DFT results

LDA predicts that HgPNI₂ (#38) (4 GPa) (remark: doubtful: the k-points may have missed a band edge, or a crossing of bands) has a me* of 0.67 mₑ.
PBE gives alpha-trigermanium tetranitride ((0001) in-plane biaxial strain of -0.8%) a me* of 0.25 mₑ.
rev-vdW-DF2 predicts that a free-standing 2D crystal of Mg₂Br₃F has a me* of 0.51 mₑ.
PBEsol predicts that tetragonal NaNbO3 (P4/mbm) (-0.5% biaxial strain in the (100) plane) has a me* of 0.40 mₑ.
LDA predicts that α-germanium(II) selenide (#62) (remark: doubtful: the gap is so narrow that the bands may be inverted) has a me* of 0.18 mₑ.
PBEsol gives PbTi₂SnO₆ (#123) (6 GPa) (remark: doubtful) a me* of 0.63 mₑ.
PBE predicts that InGaAl₈As₁₀ (#8) ((100) in-plane biaxial strain of -2%) has a me* of 0.34 mₑ.
r2SCAN+rVV10 predicts that Y₂ScAlN₄ (#160) has a me* of 0.27 mₑ.